{"formula": "a 4-atom Ta cluster on monolayer MoSe2", "case": "unreacted with the surface", "xc": "DFT (PBEsol)", "remark": "the same calculation in r2SCAN+rVV10 missed its lab check; rests on an intact structure that is metastable against reacting with the surface; the program warned about an electronic state; the flat form isn't level", "energy of the heaped or upright form less the flat-lying form [eV]": -1.09}
{"formula": "acid ionization [Ca(C6H6O7)(H2O)5](aq) ⇌ H⁺(aq) + [Ca(C6H5O7)(H2O)5]⁻(aq)", "case": "ligand, in any protonation state: citrate", "xc": "r²SCAN-D4/SMD//B3LYP-D4 with 12 explicit outer waters", "remark": "the same calculation in ωB97M-V/SMD missed its lab check; the method's mean absolute error on like measurements is 2.6 log units", "pKa at 25 °C": 3.3}
{"formula": "clean (0001) surface of β-Si3N4", "case": "I atom (in H2ISi; bonded to Si, and to Si of the surface) of reacted SiH2I2 (split into H2ISi (on N and Si) and I (on Si)), coverage 0.67 per nm²", "xc": "PBEsol ΔSCF on r²SCAN+rVV10 geometries", "remark": "its lab check passed, but had no case like this; the surface is metastable, as it has a lower form; other products may be lower", "core-level I 3d5/2 binding energy (from the vacuum level of the adsorbate-free surface, calibrated to one measured line) [eV]": 626.53}
{"formula": "the transition state of the gas-phase ligand exchange Pt(CH3)2(cod) + SiH2I2 → Pt(CH3)(cod)I + SiH2ICH3", "case": "singlet path, step 2 of 2; cod: 1,5-cyclooctadiene", "xc": "ωB97X-D3(BJ)", "Pt-C distance (bond that the reaction breaks) [Å]": 2.39, "Pt-C Mayer bond order (bond that the reaction breaks)": 0.35, "Si-I distance (bond that the reaction breaks) [Å]": 3.45, "Si-I Mayer bond order (bond that the reaction breaks)": 0.04, "Pt-I distance (bond that the reaction forms) [Å]": 2.68, "Pt-I Mayer bond order (bond that the reaction forms)": 0.79}